| formula | system | method | remark | net growth per cycle (GPC) of Ir at 200 °C [atoms/nm²] | net growth per cycle (GPC) of Ir at 300 °C [atoms/nm²] | net growth per cycle (GPC) of Ir at 400 °C [atoms/nm²] |
|---|---|---|---|---|---|---|
| Ir growth on Ir(100) by thermal ALD with alternating Ir(EtCp)(chd) and O3 pulses | doses: 10 Pa for 2 s then 100 Pa for 10 s, with 5 s purges, chd: 1,3-cyclohexadiene | a mean-field microkinetic model on r2SCAN+rVV10//rev-vdW-DF2 (worse than guessing on published processes) | this model missed its lab check; the model has no sink for the precursor's carbon, so any that stays limits growth; self-limited growth | 3.7 | 3.1 | 2.3 |